Simulation summary

Crystal & Space group & System & Functional & Result \\
\hline
Pd$_{2}$Ca$_{2}$O$_{5}$ & P2$_{1}$/c & - & r2SCAN meta-GGA & E$_{f}$ -1.74 eV/atom \\
FeZnNaO$_{3}$ & Cc & - & HSE06 hybrid DFT & computed lowest direct bandgap 4.03 eV \\
Cu$_{4}$TiAs$_{2}$P$_{2}$ & R$\bar{3}$m & - & r2SCAN+rVV10 & density 6.04 g/cm³; energy relative to the most stable decomposition products 44 meV/atom; cohesive energy (E$_{coh}$) 4.15 eV/atom; DOS(E$_{F}$) 0.23 per eV per atom \\
Ba2OsO3N & Cmcm & - & r2SCAN meta-GGA & volume 15.2 Å³ per atom \\
Co3Ni & Pm-3n & double counting: fixed, bands: r2scan, kelvin: 600 & r2SCAN+DMFT at 600 K with a fixed double counting, paramagnetic & DMFT spectral gap in the paramagnetic state 0.0 eV; maximum persistent local moment μ$_{loc}$ (one Cartesian component, paramagnetic DMFT) 0.90 μB; largest instantaneous local magnetic moment along one axis from DMFT 1.62 μB \\
In$_{2}$Pt$_{2}$Te$_{5}$ & I4/mmm & - & r2SCAN+rVV10 & E$_{f}$ -0.12 eV/atom \\
In$_{2}$Ge$_{2}$Te$_{5}$ & P1 & - & r2SCAN+rVV10 & computed lowest direct bandgap 0.67 eV \\
PI3 & P63 & - & r2SCAN meta-GGA & shear modulus μ 3 GPa; E 8 GPa \\
Fe$_{2}$SrSiO$_{5}$ & P6$_{3}$ & - & r2SCAN+U & computed lowest direct bandgap 1.74 eV \\
AgCuPd$_{4}$Ni$_{2}$ & P4/mmm & - & r2SCAN meta-GGA & magnetic moment 0.36 μ_B/atom \\
Fe$_{2}$Ni$_{2}$BaN$_{4}$ & Pm & - & r2SCAN meta-GGA & E$_{f}$ -0.27 eV/atom \\
Sn$_{7}$Tl$_{5}$LiCs$_{6}$ & Cm & - & r2SCAN meta-GGA & magnetic moment 0.00 μ_B/atom \\